Calculated properties

DFT-PBEsol gives MoRu in P-6m2 (+1% uniaxial strain along [11-20]) an atomic volume of 14.4 Å³/atom. hybrid DFT (HSE06) predicts that tetragonal Ba2ScNbO6 in P4/mmm (uniaxial [110] strain of +2%) has a calculated minimum direct band gap of 1.790 eV.